dissociation of HfH3Cl⁻ into HfH3⁻ and Cl in the gas phase | ωB97M-V//ωB97X-D3(BJ) (remark: not checked against measurements; a ground state's spin is unsure) | 0 K dissociation energy: 5.87 eV
a free-standing (100) film of 2 cation layers cut from polar orthorhombic (Pca21) Hf0.5Zr0.5O2, polar axis c, Hf and Zr in alternate planes, with 2 H2O taken up on each face per 26 Å² cell | r2SCAN+rVV10 (remark: not checked against measurements) | average Bader charge per cation in cation layer 1 from the P+ surface: 2.66 e | average Bader charge per cation in cation layer 2 from the P+ surface: 2.66 e